* low-cristobalite SiO2(101) carrying 4.9 single (Q³) SiOH groups per 100 Å², reaction O-GaMe2* + AcOH → O-GaMe(OAc)* + CH4 (co-reactant's ligand exchange; following O-H* + GaMe3 → O-GaMe2* + CH4; the grafted Ga is bonded to one O and one OH of the surface), simulation cell of area 1.63 nm²: transition-state theory on r²SCAN+rVV10 (remark: this method missed its lab check on barriers) log10 of the reaction rate per free site (s⁻¹) from the gas phase at 1 Torr and 200 °C 3.9, log10 of the reaction rate per free site (s⁻¹) from the gas phase at 1 Torr and 300 °C 3.3, log10 of the reaction rate per free site (s⁻¹) from the gas phase at 1 Torr and 400 °C 2.9, log10 k for the surface reaction of the adsorbed reactant (k in s⁻¹, 100 °C) 4.0, log10 k for the surface reaction of the adsorbed reactant (k in s⁻¹, 200 °C) 5.8, log10 k for the surface reaction of the adsorbed reactant (k in s⁻¹, 300 °C) 7.0